Crystal  Space group  System  Functional  Remark  Result
Mo2 Ni1  I4/mcm  +1.6% biaxial strain in the (001) plane, other dimensions held  r2SCAN  -  avg. NN distance rNN 2.504 Å; min. Mo–1NN distance 2.560 Å; distance from Mo to its farthest first-shell neighbor 2.583 Å
CsCrAs2S7  C2  on the lattice of CsCrP2S7  HSE06  -  avg. NN distance rNN 2.305 Å; mean distance between the arsenic site and the 4 closest atoms 2.161 Å
Cd3 S4 Se2 Sn3  C2/m  on the lattice of Pb3Sn3S4Se2  PBEsol  -  avg. NN distance rNN 2.695 Å; mean distance between the cadmium site and the 6 closest atoms 2.884 Å
Bi2 In1 O6 Y1  Pc  +2.4% biaxial strain in the (001) plane, other dimensions held  r2SCAN  -  avg. NN distance rNN 2.196 Å; min. In–1NN distance 2.169 Å; distance from In to its farthest first-shell neighbor 2.284 Å
Ba2 Ga1 O6 Ta1  I4/mmm  on the lattice of Sr2GaTaO6  PBEsol  -  avg. NN distance rNN 2.126 Å; mean distance between the barium site and the 12 closest atoms 2.785 Å
iron monostannide  P6/mmm  on the lattice of FeGe  PBEsol  -  avg. NN distance rNN 2.443 Å; mean distance between the tin site and the 6 closest atoms 2.444 Å
Cd2 S2 Se1 Sn1  I4mm  +1.5% biaxial strain in the (110) plane, other dimensions held  r2SCAN  -  avg. NN distance rNN 2.755 Å; min. Sn–1NN distance 2.721 Å; distance from Sn to its farthest first-shell neighbor 3.122 Å
BaHg2  C2/c  on the lattice of BaZn2  PBEsol  -  avg. NN distance rNN 2.888 Å; mean distance between the mercury site and the 4 closest atoms 2.773 Å
Co1 Hf1 Ir1 Sc1  F-43m  +2% biaxial strain in the (110) plane, other dimensions held  PBEsol  -  avg. NN distance rNN 2.761 Å; min. Co–1NN distance 2.759 Å; distance from Co to its farthest first-shell neighbor 2.802 Å
Se6 Te4 Zr5  P-3m1  +1% biaxial strain in the (0001) plane, other dimensions held  r2SCAN+rVV10  -  avg. NN distance rNN 2.770 Å; min. Se–1NN distance 2.686 Å; distance from Se to its farthest first-shell neighbor 2.717 Å
Cd1 Cs1 Fe1 H6 Rb1  P3m1  on the lattice of CsRbMgFeH6  HSE06  -  avg. NN distance rNN 1.930 Å; mean distance between the cadmium site and the 6 closest atoms 2.093 Å
Au3 La2 Pd2  C2/m  +1.5% biaxial strain in the (010) plane, other dimensions held  r2SCAN  -  avg. NN distance rNN 2.897 Å; min. Au–1NN distance 2.819 Å; distance from Au to its farthest first-shell neighbor 3.333 Å
HoSe  I4/mmm  +3% uniaxial strain along [100], other dimensions held  PBEsol  doubtful  avg. NN distance rNN 2.865 Å; distance from Ho to its farthest first-shell neighbor 2.924 Å
Sn1 Ti2  P63/mmc  +1.2% shear strain between [1-100] and [0001]  r2SCAN  -  avg. NN distance rNN 2.757 Å; min. Ti–1NN distance 2.731 Å; distance from Ti to its farthest first-shell neighbor 3.086 Å
O7 Pb1 Ti3  P21/m  +3% uniaxial strain along [010], other dimensions held  r2SCAN  -  avg. NN distance rNN 1.930 Å; min. Ti–1NN distance 1.774 Å; distance from Ti to its farthest first-shell neighbor 2.297 Å
Au2 Ba1 Hf1 S4  I222  on the lattice of BaAu2HfSe4  HSE06  -  avg. NN distance rNN 2.474 Å; mean distance between the sulfur site and the 2 closest atoms 2.379 Å